{"compound": "Ca6Sn2P", "space_group": "P-62m", "method": "DFT (r2SCAN)", "Sn 5s orbital occupancy per atom": 1.7, "occupied Sn 5s band center relative to the Fermi level [eV]": -7.26, "Sn 5p orbital occupancy per atom": 4.4, "occupied Sn 5p band center relative to the Fermi level [eV]": -1.76, "P 3p orbital occupancy per atom": 4.9, "occupied P 3p band center relative to the Fermi level [eV]": -3.27}
{"compound": "RhIn6Ge2", "space_group": "P-62m", "method": "DFT (r2SCAN)", "Ge 4s orbital occupancy per atom": 1.4, "occupied Ge 4s band center relative to the Fermi level [eV]": -8.06, "Ge 4p orbital occupancy per atom": 2.8, "occupied Ge 4p band center relative to the Fermi level [eV]": -3.06}
{"compound": "SnGeMoO6", "space_group": "P4_2nm", "method": "DFT (r2SCAN)", "Ge 4p orbital occupancy per atom": 0.9, "centre of gravity of the occupied Ge 4p states with respect to the top of the valence band [eV]": -6.99, "Mo 4d orbital occupancy per atom": 3.8, "centre of gravity of the occupied Mo 4d states with respect to the top of the valence band [eV]": -3.99, "O 2p orbital occupancy per atom": 5.0, "centre of gravity of the occupied O 2p states with respect to the top of the valence band [eV]": -5.01}
{"compound": "Sr5Ca3MnFe7O24", "space_group": "Cm", "method": "r²SCAN+U", "Mn 3d orbital occupancy per atom": 4.8, "occupied Mn 3d band center relative to the Fermi level [eV]": -4.00, "Fe 3d orbital occupancy per atom": 5.6, "occupied Fe 3d band center relative to the Fermi level [eV]": -6.02, "O 2p orbital occupancy per atom": 5.1, "occupied O 2p band center relative to the Fermi level [eV]": -2.62}
{"compound": "C12H12O3SeW", "space_group": "P-1", "method": "r²SCAN+rVV10", "O 2p orbital occupancy per atom": 4.4, "centre of gravity of the occupied O 2p states with respect to the top of the valence band [eV]": -6.75, "Se 4p orbital occupancy per atom": 4.2, "centre of gravity of the occupied Se 4p states with respect to the top of the valence band [eV]": -1.70}
{"compound": "Nb6RhSb", "space_group": "Pm-3", "method": "DFT (r2SCAN)", "Sb 5p orbital occupancy per atom": 3.3, "occupied Sb 5p band center relative to the Fermi level [eV]": -4.63}
{"compound": "luberoite (Pt5Se4)", "method": "DFT (r2SCAN)", "Pt 5d orbital occupancy per atom": 8.8, "occupied Pt 5d band center relative to the Fermi level [eV]": -3.43, "Se 4p orbital occupancy per atom": 4.3, "occupied Se 4p band center relative to the Fermi level [eV]": -4.58}
{"compound": "CdRhNpO6", "space_group": "P-31c", "method": "DFT (r2SCAN)", "Cd 4d orbital occupancy per atom": 9.9, "centre of gravity of the occupied Cd 4d states with respect to the top of the valence band [eV]": -7.17, "Rh 4d orbital occupancy per atom": 6.9, "centre of gravity of the occupied Rh 4d states with respect to the top of the valence band [eV]": -3.49, "Np 6d orbital occupancy per atom": 1.6, "centre of gravity of the occupied Np 6d states with respect to the top of the valence band [eV]": -4.54}
{"compound": "Y2Rh4In3", "space_group": "Cmce", "method": "DFT (r2SCAN)", "Y 4d orbital occupancy per atom": 1.9, "occupied Y 4d band center relative to the Fermi level [eV]": -2.51, "Rh 4d orbital occupancy per atom": 8.5, "occupied Rh 4d band center relative to the Fermi level [eV]": -2.24, "In 5s orbital occupancy per atom": 1.1, "occupied In 5s band center relative to the Fermi level [eV]": -6.32}
{"compound": "Cs2AgCaF6", "space_group": "P4/mmm", "method": "DFT (r2SCAN)", "Cs 5p orbital occupancy per atom": 5.9, "occupied Cs 5p band center relative to the Fermi level [eV]": -6.42, "Ag 4d orbital occupancy per atom": 9.3, "occupied Ag 4d band center relative to the Fermi level [eV]": -2.85, "F 2p orbital occupancy per atom": 5.8, "occupied F 2p band center relative to the Fermi level [eV]": -3.05}
{"compound": "BiMg30NiO32", "space_group": "Pmmm", "method": "r²SCAN+U", "Bi 6s orbital occupancy per atom": 1.7, "centre of gravity of the occupied Bi 6s states with respect to the top of the valence band [eV]": -10.68, "Bi 6p orbital occupancy per atom": 1.4, "centre of gravity of the occupied Bi 6p states with respect to the top of the valence band [eV]": -8.42, "Ni 3d orbital occupancy per atom": 8.9, "centre of gravity of the occupied Ni 3d states with respect to the top of the valence band [eV]": -1.91}
{"compound": "Ca3PtSn3Bi2", "space_group": "P-62m", "method": "r²SCAN+rVV10", "Pt 5d orbital occupancy per atom": 9.1, "occupied Pt 5d band center relative to the Fermi level [eV]": -3.67, "Sn 5s orbital occupancy per atom": 1.6, "occupied Sn 5s band center relative to the Fermi level [eV]": -7.16, "Sn 5p orbital occupancy per atom": 2.9, "occupied Sn 5p band center relative to the Fermi level [eV]": -3.11}
{"compound": "BaCdAsF", "space_group": "P4/nmm", "method": "DFT (r2SCAN)", "As 4p orbital occupancy per atom": 4.7, "centre of gravity of the occupied As 4p states with respect to the top of the valence band [eV]": -1.92, "F 2p orbital occupancy per atom": 5.7, "centre of gravity of the occupied F 2p states with respect to the top of the valence band [eV]": -5.56}
{"compound": "Co(H2PO4)2·2H2O", "space_group": "P2_1/c", "method": "r²SCAN+U+rVV10", "Co 3d orbital occupancy per atom": 7.2, "centre of gravity of the occupied Co 3d states with respect to the top of the valence band [eV]": -2.02, "H 1s orbital occupancy per atom": 0.4, "centre of gravity of the occupied H 1s states with respect to the top of the valence band [eV]": -7.87, "P 3p orbital occupancy per atom": 1.1, "centre of gravity of the occupied P 3p states with respect to the top of the valence band [eV]": -6.11}
{"compound": "La8Co2Rh3", "space_group": "C2/m", "method": "DFT (r2SCAN)", "La 5d orbital occupancy per atom": 2.1, "occupied La 5d band center relative to the Fermi level [eV]": -1.86, "La 4f orbital occupancy per atom": 0.2, "occupied La 4f band center relative to the Fermi level [eV]": -1.83, "Co 3d orbital occupancy per atom": 8.0, "occupied Co 3d band center relative to the Fermi level [eV]": -1.53}
{"compound": "CsCaPuF6", "space_group": "Imma", "method": "r²SCAN+U", "F 2p orbital occupancy per atom": 5.6, "centre of gravity of the occupied F 2p states with respect to the top of the valence band [eV]": -5.27}
{"compound": "C2H9Cl2N5", "space_group": "P21/c", "method": "r²SCAN+rVV10", "Cl 3p orbital occupancy per atom": 5.7, "centre of gravity of the occupied Cl 3p states with respect to the top of the valence band [eV]": -0.61}
{"compound": "Mg2BiN", "space_group": "R-3m", "method": "DFT (r2SCAN)", "Bi 6s orbital occupancy per atom": 1.9, "occupied Bi 6s band center relative to the Fermi level [eV]": -10.91, "Bi 6p orbital occupancy per atom": 3.6, "occupied Bi 6p band center relative to the Fermi level [eV]": -2.69, "N 2p orbital occupancy per atom": 5.0, "occupied N 2p band center relative to the Fermi level [eV]": -2.68}
{"compound": "Pb2MnReO6", "space_group": "C2/m", "method": "r²SCAN+U", "Pb 6s orbital occupancy per atom": 1.9, "occupied Pb 6s band center relative to the Fermi level [eV]": -7.71, "Pb 6p orbital occupancy per atom": 0.9, "occupied Pb 6p band center relative to the Fermi level [eV]": -5.32, "Mn 3d orbital occupancy per atom": 5.2, "occupied Mn 3d band center relative to the Fermi level [eV]": -3.47}
{"compound": "BaTbAgS3", "space_group": "C2/m", "method": "r²SCAN+rVV10", "Ag 4d orbital occupancy per atom": 9.9, "centre of gravity of the occupied Ag 4d states with respect to the top of the valence band [eV]": -3.33, "Ba 5p orbital occupancy per atom": 6.0, "centre of gravity of the occupied Ba 5p states with respect to the top of the valence band [eV]": -12.41, "Tb 5d orbital occupancy per atom": 1.8, "S 3p orbital occupancy per atom": 5.0}
{"compound": "Rb2LaNpS4", "space_group": "P2/m", "method": "r²SCAN+rVV10", "Np 5f orbital occupancy per atom": 4.2, "centre of gravity of the occupied Np 5f states with respect to the top of the valence band [eV]": -0.50, "S 3p orbital occupancy per atom": 4.8, "centre of gravity of the occupied S 3p states with respect to the top of the valence band [eV]": -2.95}
{"compound": "CsK4Pd3F12", "space_group": "Im-3", "method": "DFT (r2SCAN)", "Cs 5p orbital occupancy per atom": 5.9, "occupied Cs 5p band center relative to the Fermi level [eV]": -7.23, "K 3p orbital occupancy per atom": 6.0, "occupied K 3p band center relative to the Fermi level [eV]": -11.21, "Pd 4d orbital occupancy per atom": 8.2, "occupied Pd 4d band center relative to the Fermi level [eV]": -1.57}
{"compound": "Sr4La2MgRu2O12", "space_group": "P4/nmm", "method": "DFT (r2SCAN)", "La 5d orbital occupancy per atom": 1.2, "occupied La 5d band center relative to the Fermi level [eV]": -3.09, "La 4f orbital occupancy per atom": 0.2, "occupied La 4f band center relative to the Fermi level [eV]": -2.31, "Ru 4d orbital occupancy per atom": 5.9, "occupied Ru 4d band center relative to the Fermi level [eV]": -4.02}
{"compound": "HfIr3Al2", "space_group": "P4/mmm", "method": "DFT (r2SCAN)", "Hf 5d orbital occupancy per atom": 3.0, "occupied Hf 5d band center relative to the Fermi level [eV]": -3.14, "Ir 5d orbital occupancy per atom": 8.1, "occupied Ir 5d band center relative to the Fermi level [eV]": -3.32, "Al 3p orbital occupancy per atom": 2.2, "occupied Al 3p band center relative to the Fermi level [eV]": -4.84}